Q: What does DFT-HSE06 give for the (010) Y$_{4}$N$_{2}$Te$_{2}$Se surface (C2/m) (terminated by Y$_{4}$N$_{2}$Te$_{2}$Se over Y$_{4}$N$_{2}$Te$_{2}$Se, from the bulk band edges)?
A: The CBM depth below vacuum is 3.0 eV.

Task: estimate the r2SCAN+rVV10 result for the (0001) GaGeAsS surface (P3m1) (terminated by As over Ge, from the bulk band edges).
Answer: CBM depth below vacuum 4.2 eV

Task: estimate the DFT-HSE06 result for the (110) ruthenium diselenide surface (Pa$\bar{3}$) (terminated by Se over Ru$_{2}$Se$_{2}$, from the bulk band edges).
Answer: CBM depth below vacuum 4.6 eV

Task: estimate the DFT-r2SCAN result for the (103) CuGaAl$_{4}$Se$_{8}$ surface (P$\bar{4}$2m) (terminated by half a plane of CuGa over 2 Se, from the bulk band edges).
Answer: CBM depth below vacuum 3.9 eV